Computed values

a Si dangling bond (backed by two O and one Si) with Sb in place of the Si near the interface of SiO2 on Si(001) (model 2) (0.9 Å deep in a-SiO₂, measured from interface 1) was studied in HISS (remark: one site in one model; the defect moves or rebonds away from this site; not checked against measurements), where its passivation reaction energy (negative if exothermic) exchanging atoms with rhombohedral Sb and Si (Fermi level at mid-gap of Si) equals 2.41 eV.
a Si dangling bond (backed by two Si and one O) with Sb in place of the Si near the interface of SiO2 on Si0.75Ge0.25(001) strained to Si (0.8 angstroms inside the Si₀.₇₅Ge₀.₂₅ from interface 2) was studied in r²SCAN (remark: one site in one model; not checked against measurements), where its passivation reaction energy (negative if exothermic) exchanging atoms with rhombohedral Sb and Si (Fermi level at mid-gap of Si0.75Ge0.25) equals 0.32 eV.